DFT results

CdZnTe2 (Pmn2_1), +2% biaxial strain in the (001) plane by DFT (r2SCAN) → longest distance from Zn to its first shell of neighbours 2.721 Å, strain normal to the (001) plane -1.272 %
Mg3ZnO4 (C2/m), -1.2% biaxial strain in the (001) plane by DFT-PBEsol → longest distance from Zn to its first shell of neighbours 2.152 Å, strain normal to the (001) plane 0.816 %
CdZn4O5 (Cm), +1.6% biaxial strain in the (001) plane by DFT-PBEsol → longest distance from Zn to its first shell of neighbours 1.994 Å, strain normal to the (001) plane -2.309 %
Cd2ZnS2Se (Imm2), -1.2% uniaxial strain along [010] by DFT-PBEsol → longest distance from Zn to its first shell of neighbours 2.455 Å, mean transverse strain 0.406 %
ZnAl2ZrN4 (Pm), at 3 GPa by DFT-PBEsol → longest distance from Zn to its first shell of neighbours 2.022 Å, change in volume -1.677 %
Mg2CdZnO4 (Pm), +0.8% biaxial strain in the (001) plane by DFT-PBEsol → longest distance from Zn to its first shell of neighbours 2.015 Å, strain normal to the (001) plane -0.879 %
ZnSO4 (Pnma), -1% biaxial strain in the (100) plane by DFT-PBE → longest distance from Zn to its first shell of neighbours 2.308 Å, strain normal to the (100) plane 0.687 %
CdZn2O3 (Imm2), -1.5% biaxial strain in the (001) plane by DFT-PBEsol → longest distance from Zn to its first shell of neighbours 1.975 Å, strain normal to the (001) plane 2.350 %